Calculated properties

crystal, system, theory, remark, "log10(k1/s⁻¹), forward step, T = 200 °C", "log10(k1/s⁻¹), forward step, T = 300 °C", "log10(k1/s⁻¹), forward step, T = 400 °C", log10 of the unblocked reaction probability per gas-surface encounter at 300 °C (no blocking by the layer)
reaction Ru(tmm)(CO)3* → Ru(CO)3* + tmm* on Ru(0001) precovered with 10.1 O per nm², "1.59 nm² cell, tmm: trimethylenemethane", harmonic transition-state theory on r2SCAN+rVV10//rev-vdW-DF2, "the same calculation in rev-vdW-DF2 missed its lab check on clean surfaces' barriers; the barrier may be far too high, as the path may not begin at the reactant's lowest pose; DFT didn't follow the whole path; may be too fast, as any rise to the separated fragments isn't counted", -7.0, -3.3, -0.8, -5.0